Simulation summary

compound	symmetry	case	functional	remark	maximum zone-center phonon frequency (no LO-TO splitting) [cm^-1]
tetragonal RbMg4Sb3	P4/mmm	pressure: 4 GPa	vdW-DF2	without LO-TO splitting	285
hexagonal Sc4InN2S	P-6m2	-	GGA-PBEsol	without LO-TO splitting	461